First-principles data

r²SCAN gives rhombohedral Zn-Ga-Al compound ZnGa3Al3 (R3, No. 146) a volume per atom of 16.3 Å^3/atom.

r2SCAN+rVV10 predicts that monoclinic HfSn2S4 (hafnium tin sulfide) (C2/m, No. 12) has a volume per atom of 26.9 Å^3/atom.

PBEsol gives monoclinic Cs5V2Se6 (cesium vanadium selenide) (C2/m, No. 12) a volume per atom of 40.9 Å^3/atom.

r²SCAN predicts that PaUTi (C2/m) has a volume per atom of 20.1 Å^3/atom.

r2SCAN+rVV10 gives AgGaHfS4 (Imma) a volume per atom of 20.7 Å^3/atom.

r²SCAN predicts that hexagonal K-Mn compound KMn3 (P63/mmc, No. 194) has a volume per atom of 28.7 Å^3/atom.

r²SCAN gives Mg5ZrTa2N8 (C2/m) a volume per atom of 10.7 Å^3/atom.

r2SCAN+rVV10 gives Cs2CdSiO4 (Pca21) a volume per atom of 18.3 Å^3/atom.

r²SCAN predicts that monoclinic Hf3Sb2O9 (C2, No. 5) has a volume per atom of 12.2 Å^3/atom.

r²SCAN predicts that Ni3Pt13 (Amm2) has a volume per atom of 14.6 Å^3/atom.

r²SCAN predicts that NaPb2LaSnSe5 (Cm) has a volume per atom of 28.8 Å^3/atom.

r²SCAN gives MgZn7O8 (F-43m) a volume per atom of 11.8 Å^3/atom.

r²SCAN gives LiVO3 (P21/c) a volume per atom of 11.8 Å^3/atom.

r2SCAN+D4 gives monoclinic SeOClF (P21, No. 4) a volume per atom of 19.8 Å^3/atom.

PBEsol gives orthorhombic HgPt2O6 (mercury platinum oxide) (Pnnm, No. 58) a volume per atom of 11.4 Å^3/atom.

r2SCAN+rVV10 gives Sr2RuPbC24H24Cl8 (P-1) a volume per atom of 11.4 Å^3/atom.